Crystal, Case, Method, Remark, Segregation energy from an interstitial site in bulk MoSi2 (negative if bound) [eV]
N interstitial at the (112)[1-10] symmetric tilt GB in C11b MoSi₂, "preferred interstitial site, areal solute density 1/0.82 nm⁻²", r²SCAN, not checked against measurements, -1.57
interstitial C at the coincidence interface of tetragonal MoSi2(110) with Ta-terminated WC-type TaN(0001), "most stable interstitial site, one solute atom per 0.71 nm², matched at 4:9 surface cells, rotated by 0.1°, TaN strained by 2.8% and 2.5%", r²SCAN, "not checked against measurements; an idealized interface, with no sites tried inside the TaN", -4.23